PBE0-D3(BJ)/SMD//B3LYP-D4 gives the aqueous cleavage of the Ge-H bond of GeH(GeH3)2-H (a cluster model of germanium) by water (3 further explicit waters, in pure water, direct path with no adduct) (remark: this method missed its lab check) a Gibbs free energy of the reactant complex relative to the separated reactants at 25 °C of 20.3 kJ/mol, a G(TS) − ΣG(isolated reactants) at 25 °C for Ge–O formation and Ge–H scission with transfer of 4 H of 177.6 kJ/mol and a free energy of the product complex with respect to the isolated reactants at 25 °C of 25.1 kJ/mol.

r²SCAN-D4/SMD//B3LYP-D4 gives the aqueous cleavage of the Hf-O bond of Hf(OH)3-OZr(OH)3 (a cluster model of doped or mixed HfO2) by H3PO4 (3 further explicit waters, etchant at 1 mol/L, a path on which the metal first binds the new group) (remark: this method missed its lab check; includes the metal's uptake of water; the metal may hold too few waters; forms with a further bridge, which can be much lower, were left out) a Gibbs free energy of the reactant complex relative to the separated reactants at 25 °C of -67.7 kJ/mol, a Gibbs free energy of the first transition state (Hf-O bond formation) relative to the separated reactants at 25 °C of -65.6 kJ/mol, a free-energy difference at 25 °C (first intermediate, with the bond intact and a non-water entering group attached to the metal, minus separated reactants) of -122.5 kJ/mol, a ΔG of TS2 vs. separated reactants (H transfer, 25 °C) of -101.2 kJ/mol, a relative Gibbs energy ΔG of INT2 (bond uncleaved, incoming non-water group bound to the metal, 25 °C, separated reactants as zero) of -123.6 kJ/mol and a Gibbs free energy of TS3 (Hf-O bond formation) relative to the separated reactants at 25 °C of -113.8 kJ/mol.

PBE0-D3(BJ)/SMD//B3LYP-D4 gives the aqueous cleavage of the Si-O bond of Si(OH)2-O in the ring Si(OH)2O(SiH2O)3 (a cluster model of SiO2) by water (3 further explicit waters, in pure water, associative path) (remark: this method missed its lab check) a Gibbs free energy of the reactant complex relative to the separated reactants at 25 °C of 9.7 kJ/mol, a Gibbs free energy of the first transition state (Si-O bond formation) relative to the separated reactants at 25 °C of 59.1 kJ/mol, a relative free energy ΔG of the adduct IM1 at 25 °C (separated reactants taken as zero) of 55.1 kJ/mol, a Gibbs energy ΔG of the 2nd intermediate (addition complex) relative to the infinitely separated reactants at 25 °C of 80.9 kJ/mol and a free energy of the product complex with respect to the isolated reactants at 25 °C of 23.1 kJ/mol.

PBE0-D3(BJ)/SMD//B3LYP-D4 gives the aqueous oxidation of the Ga-As bond of GaCl2(H2O)-AsH2 (a cluster model of GaAs) by H2O2 (3 further explicit waters, etchant at 1 mol/L, multistep oxidation) (remark: this method missed its lab check; includes the metal's uptake of water; the metal may hold too few waters) a Gibbs free energy of the reactant complex relative to the separated reactants at 25 °C of 3.4 kJ/mol, a Gibbs energy of the first transition state relative to the separated reactants (As-O forms, O-O breaks and 3 H transfers, 25 °C) of 76.1 kJ/mol, a Gibbs energy of the intermediate relative to the separated reactants (with the bond whole and no new group other than water on the metal after the oxidant has split, 25 °C) of -273.8 kJ/mol and a free energy of the product complex with respect to the isolated reactants at 25 °C of -302.2 kJ/mol.

ωB97M-V/C-PCM//B3LYP-D4 gives the aqueous cleavage of the Si-O bond of Si(OSiH3)2(OH)-OSiH3 (a cluster model of SiO2) by HF2⁻ (3 further explicit waters, etchant at 1 mol/L, associative path) (remark: this method missed its lab check) a Gibbs free energy of the reactant complex relative to the separated reactants at 25 °C of 23.2 kJ/mol, a G(TS1) − ΣG(isolated reactants) at 25 °C (Si–F bond formation and 2 H transfers) of 47.2 kJ/mol, a relative free energy ΔG of the adduct IM1 at 25 °C (separated reactants taken as zero) of 34.9 kJ/mol, a ΔG of TS2 vs. separated reactants (H transfer, 25 °C) of 44.1 kJ/mol, a Gibbs energy ΔG of the 2nd intermediate (addition complex) relative to the infinitely separated reactants at 25 °C of 40.4 kJ/mol and a relative Gibbs energy of TS3 (Si-O scission, 25 °C, separated reactants = 0) of 48.1 kJ/mol.

ωB97M-V/C-PCM//B3LYP-D4 gives the aqueous cleavage of the Ti-N bond of TiF3-NH2 (a cluster model of the oxidised surface of a nitride of Ti) by HF with H3O⁺ (3 further explicit waters, etchant at 1 mol/L, its parts already together, a path on which the metal first binds the new group) (remark: this method missed its lab check; includes the metal's uptake of water; the metal may hold too few waters) a Gibbs free energy of the reactant complex relative to the separated reactants at 25 °C of -104.1 kJ/mol, a first transition-state free energy with respect to infinitely separated reactants (titanium–fluorine bond formation and hydrogen transfer, 25 °C) of -56.7 kJ/mol, a relative Gibbs energy ΔG of the intermediate (bond uncleaved, incoming non-water group bound to the metal, 25 °C, separated reactants as zero) of -133.2 kJ/mol, a Gibbs free energy ΔG at 25 °C of the second transition state, in which the Ti–N bond breaks and H is transferred, referenced to infinitely separated reactants of -60.3 kJ/mol and a free energy of the product complex with respect to the isolated reactants at 25 °C of -194.1 kJ/mol.

ωB97M-V/C-PCM//B3LYP-D4 gives hydrolysis of the Si–N bond in the silicon nitride cluster model Si(NH2)2F-NHSiH3 by water in aqueous solution (4 further explicit waters, in pure water, associative path) (remark: this method missed its lab check) a Gibbs free energy of the reactant complex relative to the separated reactants at 25 °C of 21.8 kJ/mol, a Gibbs free energy of the first transition state (Si-O bond formation) relative to the separated reactants at 25 °C of 48.4 kJ/mol, a relative free energy ΔG of the adduct IM1 at 25 °C (separated reactants taken as zero) of 39.6 kJ/mol, a Gibbs energy ΔG of the 2nd intermediate (addition complex) relative to the infinitely separated reactants at 25 °C of 63.2 kJ/mol, a Gibbs energy of the third reaction intermediate (adduct) minus the summed Gibbs energies of the individual reactants at 25 °C of -15.1 kJ/mol and a Gibbs free energy change at 25 °C from the separated reactants to transition state 4 (H-transfer step) of 41.2 kJ/mol.

r²SCAN-D4/SMD//B3LYP-D4 gives the aqueous oxidation of the Ge-Si bond of GeH-Si at a corner of a ten-atom cage cut from silicon and capped with H, as on a (111) face, with Si elsewhere (a cluster model of SiGe) by H2O2 (3 further explicit waters, etchant at 1 mol/L, multistep oxidation) (remark: this method missed its lab check) a Gibbs free energy of the reactant complex relative to the separated reactants at 25 °C of 27.2 kJ/mol, a Gibbs free energy of the intermediate (bond intact) relative to the separated reactants at 25 °C of 79.9 kJ/mol, a Gibbs energy of the second transition state relative to the separated reactants (Ge-O forms, Ge-Si breaks, O-O breaks and 2 H transfers, 25 °C) of 80.6 kJ/mol and a free energy of the product complex with respect to the isolated reactants at 25 °C of -368.2 kJ/mol.

ωB97M-V/SMD//B3LYP-D4 gives the cleavage of the Ge–Ge bond in the Ge cluster model GeF3-GeH3 by aqueous OH⁻ (3 further explicit waters, etchant at 1 mol/L, associative path) (remark: this method missed its lab check) a Gibbs free energy of the reactant complex relative to the separated reactants at 25 °C of 33.7 kJ/mol, a G(adduct intermediate) − G(separated reactants) at 25 °C of -62.5 kJ/mol, a Gibbs energy of the second transition state relative to the separated reactants (Ge-O forms, Ge-Ge breaks and H transfer, 25 °C) of 75.2 kJ/mol and a free energy of the product complex with respect to the isolated reactants at 25 °C of -73.5 kJ/mol.

LC-ωPBE-D3(BJ)/SMD//B3LYP-D4 predicts that acid hydrolysis of the Si–O bond in the SiO2 cluster model Si(OH)2F-OSiH3 by aqueous H3O⁺ (6 further explicit waters, etchant at 1 mol/L, associative path) (remark: this method missed its lab check; probably too high, as the hydronium must stay beside the bond) has a Gibbs free energy of the reactant complex relative to the separated reactants at 25 °C of 20.3 kJ/mol, a Gibbs free energy of the first transition state (Si-O bond formation) relative to the separated reactants at 25 °C of 59.5 kJ/mol, a relative free energy ΔG of the adduct IM1 at 25 °C (separated reactants taken as zero) of 41.6 kJ/mol, a Gibbs energy ΔG of the 2nd intermediate (addition complex) relative to the infinitely separated reactants at 25 °C of 64.0 kJ/mol, a Gibbs energy of the third reaction intermediate (adduct) minus the summed Gibbs energies of the individual reactants at 25 °C of 66.9 kJ/mol and a ΔG(TS4) vs. separated reactants (Si–O cleavage, 25 °C) of 70.2 kJ/mol.

LC-ωPBE-D3(BJ)/SMD//B3LYP-D4 predicts that the aqueous cleavage of the Sb-O bond of Sb(OH)2-OSb(OH)2 (a cluster model of the native oxide of a III-V compound of Sb) by H3PO4 (3 further explicit waters, etchant at 1 mol/L, associative path) (remark: this method missed its lab check) has a Gibbs free energy of the reactant complex relative to the separated reactants at 25 °C of 12.5 kJ/mol, a first transition-state free energy with respect to infinitely separated reactants (antimony–oxygen bond formation and hydrogen transfer, 25 °C) of 18.9 kJ/mol, a G(adduct intermediate) − G(separated reactants) at 25 °C of 5.6 kJ/mol and a free energy of the product complex with respect to the isolated reactants at 25 °C of 7.9 kJ/mol.

DLPNO-CCSD(T)/CBS//B3LYP-D4 plus ωB97M-V/SMD solvation gives Si–Cl bond cleavage in SiCl3-Cl by HF2⁻ in aqueous solution (3 further explicit waters, etchant at 1 mol/L, associative path) (remark: this method missed its lab check) a Gibbs free energy of the reactant complex relative to the separated reactants at 25 °C of 35.6 kJ/mol, a Gibbs free energy of the first transition state (Si-F bond formation) relative to the separated reactants at 25 °C of 45.7 kJ/mol, a G(adduct intermediate) − G(separated reactants) at 25 °C of -20.5 kJ/mol, a ΔG(isolated reactants → transition state 2) for cleavage of the Si–Cl bond at 25 °C of -9.8 kJ/mol and a free energy of the product complex with respect to the isolated reactants at 25 °C of -73.1 kJ/mol.

ωB97M-V/SMD//B3LYP-D4 predicts that Ge–Ge oxidation in Ge(OH)3–GeH3 (Ge cluster model) by CH3CO3H(aq) (3 further explicit waters, etchant at 1 mol/L, multistep oxidation) (remark: this method missed its lab check) has a Gibbs free energy of the reactant complex relative to the separated reactants at 25 °C of 18.6 kJ/mol, a Gibbs free energy of the first transition state (Ge-O bond formation) relative to the separated reactants at 25 °C of 76.7 kJ/mol, a G(adduct intermediate) − G(separated reactants) at 25 °C of 66.7 kJ/mol, a ΔG(TS2) vs. separated reactants (Ge–O forming, Ge–Ge and O–O breaking, 25 °C) of 120.5 kJ/mol and a free energy of the product complex with respect to the isolated reactants at 25 °C of -353.7 kJ/mol.

PBE0-D3(BJ)/SMD//B3LYP-D4 gives acid-mediated hydrolysis of the silicon–fluorine bond by aqueous H3O⁺ on a halogen-etched silicon surface modeled as a Si(SiH3)3–F cluster (3 further explicit waters, etchant at 1 mol/L, direct path with no adduct) (remark: this method missed its lab check; probably too high, as the hydronium must stay beside the bond) a Gibbs free energy of the reactant complex relative to the separated reactants at 25 °C of 32.3 kJ/mol and a free energy of the product complex with respect to the isolated reactants at 25 °C of 53.7 kJ/mol.

DLPNO-CCSD(T)/CBS//B3LYP-D4 plus ωB97M-V/SMD solvation predicts that the wet-etch reaction in which aqueous OH⁻ breaks the Si-Si bond of silicon modeled as a Si(SiH3)F2-SiH3 cluster (3 further explicit waters, etchant at 1 mol/L, associative path) (remark: this method missed its lab check) has a Gibbs free energy of the reactant complex relative to the separated reactants at 25 °C of 38.1 kJ/mol, a G(TS1) − ΣG(isolated reactants) at 25 °C (Si–O bond formation and 2 H transfers) of 40.5 kJ/mol, a relative free energy ΔG of the adduct IM1 at 25 °C (separated reactants taken as zero) of -47.8 kJ/mol, a Gibbs free energy of TS2 (Si–Si bond cleavage) relative to the separated reactants at 25 °C of -3.3 kJ/mol, a relative Gibbs energy ΔG of INT2 (bond cleaved, incoming group bound to the central atom, 25 °C, separated reactants as zero) of -15.9 kJ/mol and a ΔG(TS3, 2 H transfers) vs. separated reactants at 25 °C of -4.8 kJ/mol.

LC-ωPBE-D3(BJ)/SMD//B3LYP-D4 predicts that the aqueous cleavage of the Si-N bond of SiF3-NHSiH3 (a cluster model of silicon nitride) by acetic acid (3 further explicit waters, etchant at 1 mol/L, associative path) (remark: this method missed its lab check) has a Gibbs free energy of the reactant complex relative to the separated reactants at 25 °C of 23.6 kJ/mol, a relative free energy ΔG of the adduct IM1 at 25 °C (separated reactants taken as zero) of 10.9 kJ/mol, a Gibbs energy ΔG of the 2nd intermediate (addition complex) relative to the infinitely separated reactants at 25 °C of 14.8 kJ/mol, a Gibbs energy of the third reaction intermediate (adduct) minus the summed Gibbs energies of the individual reactants at 25 °C of -13.5 kJ/mol, a ΔG‡ of TS4 measured from the separated reactants (Si–O bond-forming step, 25 °C) of 10.0 kJ/mol and a Gibbs free energy of the fourth intermediate (adduct) relative to the separated reactants at 25 °C of -10.4 kJ/mol.